We ran r2SCAN ΔSCF on r2SCAN+rVV10 geometries on a Hf atom (bonded to 4 N, and to O and N of the surface) of intact adsorbed Hf(NMe2)4 on aminated monoclinic HfO$_2$(001) (bridging NH$_2$: 3.8 nm⁻², bridging OH: 3.8 nm⁻²) (coverage 0.95 per nm²) (remark: its lab check passed, but had no case like this; the surface is metastable, as it has a lower form; its calibration, in a metal, may not carry over; at best metastable, as a reacted form is lower; less sure for a transition metal in a compound) and found that its core-level Hf 4f7/2 binding energy (from the vacuum level of the adsorbate-free surface, calibrated to one measured line) is 19.90 eV.